Formula  System  Theory  Remark  Result
gallium zinc oxide (amorphous, 1 Ga per 1 Zn)  O atom (bonded to 1 Ga and 2 Zn at 1.81 to 1.95 Å), sample 4, generated by quenching, no defect introduced  HSE06 on r2SCAN geometries  such values missed their lab check; a learned potential made the glass  ¹⁷O NMR quadrupolar coupling parameter C_Q 5.06 MHz
a-In–Ga–Zn–O with cation ratio In:Ga:Zn = 1:2:1  O atom (bonded to 1 In and 2 Ga; 2.95 Å from the defect) at an O vacancy (charge +2; the missing O was bonded to 1 In and 2 Ga; nearest metals In at 2.4 Å, Ga at 2.4 Å, Zn at 2.7 Å, Zn at 2.8 Å and Zn at 3.0 Å)  DFT-r2SCAN  such values missed their lab check; a learned potential made the glass  ¹⁷O NMR quadrupolar coupling parameter C_Q 5.79 MHz; electric-field-gradient (EFG) asymmetry η 0.45
amorphous In-Zn oxide (In:Zn = 2:1)  O atom (bonded to 2 In and 1 Zn; 2.77 Å from the defect) at an O vacancy (charge +2; the missing O was bonded to 3 In and 1 Zn; nearest metals In at 2.3 Å, Zn at 2.4 Å, In at 2.7 Å, In at 2.8 Å and In at 3.0 Å)  LAK on r2SCAN geometries  such values missed their lab check; a learned potential made the glass; includes a lasting rearrangement of the glass  ¹⁷O NMR quadrupolar coupling parameter C_Q 3.15 MHz
amorphous In2O3 (a-In2O3)  O atom (bonded to 4 In; 3.41 Å from the defect) at interstitial H (charge -1; as a hydroxyl; nearest metals In at 2.6 Å, In at 2.7 Å, In at 2.7 Å, In at 2.9 Å and In at 3.5 Å)  HSE06 on r2SCAN geometries  such values missed their lab check; a learned potential made the glass; it may ionize in a larger cell; metals trap two of the electrons, and in HSE06 such forms are almost never as stable as charge +1; includes a lasting rearrangement of the glass  ¹⁷O NMR quadrupolar coupling parameter C_Q -1.53 MHz
amorphous In-Ga-Zn oxide (In:Ga:Zn = 2:1:3)  O atom (bonded to 1 In, 2 Ga and 1 Zn at 1.87 to 2.57 Å), defect-free, quenched sample 6  HSE06 on r2SCAN geometries  such values missed their lab check; a learned potential made the glass  ¹⁷O NMR quadrupolar coupling parameter C_Q 3.40 MHz
a-In–Ga–Zn–O with cation ratio In:Ga:Zn = 4:2:3  O atom (bonded to 2 In and 1 Zn; 2.72 Å from the defect) at an O vacancy holding one H (charge -1; as H on metal; the missing O was bonded to 3 In and 1 Zn; nearest metals In at 2.0 Å, In at 2.0 Å, Zn at 2.3 Å, In at 2.7 Å and Zn at 3.2 Å)  LAK on r2SCAN geometries  such values missed their lab check; a learned potential made the glass; it may ionize in a larger cell; metals trap two of the electrons, and in HSE06 such forms are almost never as stable as charge +1  ¹⁷O NMR quadrupolar coupling parameter C_Q 4.69 MHz
a-In–Ga–Zn–O with cation ratio In:Ga:Zn = 3:1:1  O atom (bonded to 1 In and 2 Ga; 2.55 Å from the defect) at an O vacancy with one H 3.6 Å away (charge -1; as H on metal; the missing O was bonded to 3 In; the metals nearest to the vacant site are Ga at 1.7 Å, In at 1.7 Å, In at 2.3 Å, In at 3.1 Å and In at 3.1 Å)  HSE06 on r2SCAN geometries  such values missed their lab check; a learned potential made the glass; it may ionize in a larger cell; metals trap two of the electrons, and in HSE06 such forms are almost never as stable as charge +1  ¹⁷O NMR quadrupolar coupling parameter C_Q 5.12 MHz
indium gallium oxide (amorphous, 2 In per 1 Ga)  O atom (bonded to 1 In and 2 Ga; 3.92 Å from the defect) at interstitial H (charge +1; as a hydroxyl; nearest metals In at 2.4 Å, In at 2.4 Å, In at 3.0 Å, Ga at 3.1 Å and Ga at 3.1 Å)  LAK on r2SCAN geometries  such values missed their lab check; a learned potential made the glass  ¹⁷O NMR quadrupolar coupling parameter C_Q 3.95 MHz
amorphous In-Ga oxide (In:Ga = 1:5)  O atom (bonded to 3 Ga; 2.89 Å from the defect) at an O vacancy (charge 0; the missing O was bonded to 1 In and 2 Ga; nearest metals Ga at 1.3 Å, Ga at 1.8 Å, In at 2.4 Å, Ga at 3.3 Å and Ga at 3.6 Å)  LAK on r2SCAN geometries  such values missed their lab check; a learned potential made the glass  ¹⁷O NMR quadrupolar coupling parameter C_Q 4.24 MHz
gallium zinc oxide (amorphous, 1 Ga per 5 Zn)  O atom (bonded to 4 Zn; 2.70 Å from the defect) at an O vacancy holding one H (charge -1; as H on metal; the missing O was bonded to 1 Ga and 2 Zn; nearest metals Ga at 1.5 Å, Zn at 1.5 Å, Zn at 1.9 Å, Zn at 3.1 Å and Zn at 3.2 Å)  LAK on r2SCAN geometries  such values missed their lab check; a learned potential made the glass; it may ionize in a larger cell; metals trap two of the electrons, and in HSE06 such forms are almost never as stable as charge +1  ¹⁷O NMR quadrupolar coupling parameter C_Q 1.96 MHz
amorphous InGaZnO4  O atom (bonded to 1 Ga and 3 Zn; 3.40 Å from the defect) at an O vacancy holding one H (charge -1; as H on metal; the missing O was bonded to 3 In and 1 Zn; nearest metals In at 2.1 Å, In at 2.1 Å, In at 2.4 Å, Zn at 2.4 Å and Zn at 3.0 Å)  HSE06 on r2SCAN geometries  such values missed their lab check; a learned potential made the glass; it may ionize in a larger cell; metals trap two of the electrons, and in HSE06 such forms are almost never as stable as charge +1  ¹⁷O NMR quadrupolar coupling parameter C_Q -2.15 MHz
amorphous Ga-Zn oxide (Ga:Zn = 5:1)  O atom (bonded to 1 Ga and 2 Zn; 3.21 Å from the defect) at an O vacancy (charge 0; the missing O was bonded to 3 Ga; nearest metals Ga at 1.5 Å, Ga at 1.8 Å, Ga at 2.4 Å, Zn at 3.2 Å and Ga at 3.5 Å)  HSE06 on r2SCAN geometries  such values missed their lab check; a learned potential made the glass  ¹⁷O NMR quadrupolar coupling parameter C_Q 6.08 MHz